Relaxed structures from a DFT study of the reaction H2O → OH* + H* (dissociative adsorption) on bare GaN(10-10)

They can include metastable forms and reference structures, such as a clean host or a free molecule. Learned potentials proposed many of the starting structures, and made any amorphous part.

A slab (Ga48H2N48O), relaxed in r2SCAN+rVV10 with the first 48 atoms held:
99
Lattice="10.8451 0 0 -4.9375 9.0948 0 0 0 25" pbc="T T F"
N 8.517 0.959 6
N 0.464 2.475 6
N 3.256 3.991 6
N 6.048 5.507 6
N -2.005 7.022 6
N 0.787 8.538 6
Ga 1.319 0.9 6.248
Ga 4.111 2.416 6.248
Ga 6.903 3.932 6.249
Ga -1.15 5.448 6.248
Ga 1.642 6.964 6.248
Ga 4.434 8.479 6.248
Ga 6.825 0.746 6.797
Ga -1.228 2.262 6.797
Ga 1.564 3.777 6.797
Ga 4.356 5.293 6.797
Ga -3.697 6.809 6.797
Ga -0.904 8.325 6.797
N 3.105 0.939 6.881
N 5.898 2.455 6.882
N -2.156 3.97 6.882
N 0.637 5.486 6.881
N 3.429 7.002 6.882
N -4.624 8.518 6.882
N 7.118 0.207 8.729
N -0.935 1.723 8.729
N 1.857 3.238 8.729
N 4.649 4.754 8.729
N -3.404 6.27 8.729
N -0.612 7.786 8.729
Ga -0.011 0.02 8.779
Ga 2.781 1.536 8.779
Ga 5.574 3.052 8.779
Ga -2.48 4.567 8.779
Ga 0.313 6.083 8.779
Ga 3.105 7.599 8.779
N 1.699 0.199 9.649
Ga 8.215 1.515 9.622
N 4.491 1.715 9.649
Ga 0.162 3.03 9.622
N 7.283 3.232 9.65
Ga 2.955 4.546 9.622
N -0.77 4.747 9.649
Ga 5.746 6.062 9.622
N 2.023 6.262 9.649
Ga -2.306 7.578 9.622
N 4.815 7.778 9.649
Ga 0.486 9.093 9.622
Ga 1.393 0.763 11.506
N 8.517 0.959 11.47
Ga 4.189 2.268 11.51
N 0.454 2.469 11.48
Ga 6.983 3.784 11.508
N 3.253 3.985 11.48
Ga -1.069 5.301 11.509
N 6.049 5.505 11.479
Ga 1.717 6.826 11.506
N -1.999 7.022 11.481
Ga 4.505 8.349 11.496
N 0.797 8.543 11.479
Ga 1.538 3.802 12.347
Ga 4.339 5.316 12.336
Ga -3.706 6.836 12.336
Ga -0.911 8.361 12.347
Ga 6.824 0.793 12.377
N 3.086 0.96 12.402
Ga 9.578 2.288 12.378
N 5.88 2.485 12.392
N -2.171 4.002 12.393
N 0.629 5.514 12.402
N 3.431 7.028 12.409
N 6.197 8.531 12.41
N 7.138 0.205 14.224
N 9.898 1.705 14.226
N 1.868 3.208 14.245
N 4.658 4.721 14.24
N -3.382 6.245 14.239
N -0.593 7.76 14.245
Ga 0.029 0.061 14.28
Ga 2.806 1.506 14.339
Ga 5.627 2.998 14.331
Ga 8.38 4.493 14.33
Ga 0.324 6.047 14.338
Ga 3.049 7.587 14.279
Ga 5.369 0.144 14.875
Ga 0.069 3.157 14.872
Ga 2.867 4.682 14.867
Ga 5.715 6.119 14.868
Ga -2.374 7.726 14.867
N 1.694 0.195 15.135
N 4.496 1.713 15.125
N 7.28 3.237 15.146
N -0.771 4.743 15.125
N 2.029 6.265 15.133
N 4.827 7.756 15.118
Ga 8.168 1.596 15.209
H 4.644 8.091 16.071
O 8.619 0.725 16.76
H 8.418 1.229 17.552

A slab (Ga48H2N48O), relaxed in r2SCAN+rVV10 with the first 48 atoms held:
99
Lattice="10.8451 0 0 -4.9375 9.0948 0 0 0 25" pbc="T T F"
N 8.517 0.959 6
N 0.464 2.475 6
N 3.256 3.991 6
N 6.048 5.507 6
N -2.005 7.022 6
N 0.787 8.538 6
Ga 1.319 0.9 6.248
Ga 4.111 2.416 6.248
Ga 6.903 3.932 6.249
Ga -1.15 5.448 6.248
Ga 1.642 6.964 6.248
Ga 4.434 8.479 6.248
Ga 6.825 0.746 6.797
Ga -1.228 2.262 6.797
Ga 1.564 3.777 6.797
Ga 4.356 5.293 6.797
Ga -3.697 6.809 6.797
Ga -0.904 8.325 6.797
N 3.105 0.939 6.881
N 5.898 2.455 6.882
N -2.156 3.97 6.882
N 0.637 5.486 6.881
N 3.429 7.002 6.882
N -4.624 8.518 6.882
N 7.118 0.207 8.729
N -0.935 1.723 8.729
N 1.857 3.238 8.729
N 4.649 4.754 8.729
N -3.404 6.27 8.729
N -0.612 7.786 8.729
Ga -0.011 0.02 8.779
Ga 2.781 1.536 8.779
Ga 5.574 3.052 8.779
Ga -2.48 4.567 8.779
Ga 0.313 6.083 8.779
Ga 3.105 7.599 8.779
N 1.699 0.199 9.649
Ga 8.215 1.515 9.622
N 4.491 1.715 9.649
Ga 0.162 3.03 9.622
N 7.283 3.232 9.65
Ga 2.955 4.546 9.622
N -0.77 4.747 9.649
Ga 5.746 6.062 9.622
N 2.023 6.262 9.649
Ga -2.306 7.578 9.622
N 4.815 7.778 9.649
Ga 0.486 9.093 9.622
Ga 1.398 0.754 11.507
N 8.51 0.96 11.479
Ga 4.186 2.278 11.494
N 0.465 2.469 11.482
Ga 6.982 3.786 11.508
N 3.256 3.991 11.48
Ga -1.078 5.309 11.509
N 6.051 5.503 11.482
Ga 1.718 6.824 11.506
N -2.002 7.028 11.478
Ga 4.511 8.343 11.508
N 0.789 8.536 11.469
Ga 1.54 3.816 12.341
Ga 4.337 5.335 12.341
Ga 6.799 0.757 12.373
N 3.104 0.968 12.4
Ga 9.594 2.29 12.352
N 5.873 2.471 12.4
N 8.673 3.995 12.403
N 0.62 5.513 12.396
Ga -3.708 6.844 12.351
N 3.415 7.03 12.396
Ga -0.9 8.352 12.373
N -4.636 8.545 12.403
N 7.112 0.194 14.223
N 9.922 1.697 14.249
N 1.876 3.212 14.243
N 4.661 4.722 14.244
N -3.39 6.247 14.249
N -0.598 7.783 14.223
Ga 2.768 1.485 14.273
Ga 5.623 3.034 14.273
Ga 8.381 4.537 14.341
Ga 0.309 6.071 14.325
Ga 3.115 7.596 14.325
Ga -4.93 9.085 14.341
Ga 2.863 4.714 14.847
Ga 8.128 1.638 14.883
Ga 0.081 3.176 14.872
Ga 5.667 6.21 14.872
Ga -2.364 7.72 14.881
N 1.707 0.203 15.132
N 4.502 1.694 15.109
N 7.278 3.227 15.132
N -0.768 4.75 15.125
N 2.012 6.28 15.119
N 4.811 7.78 15.124
Ga 0.497 9.073 15.191
H 4.371 1.935 16.092
O 0.7 8.704 16.941
H 1.157 7.862 17.051
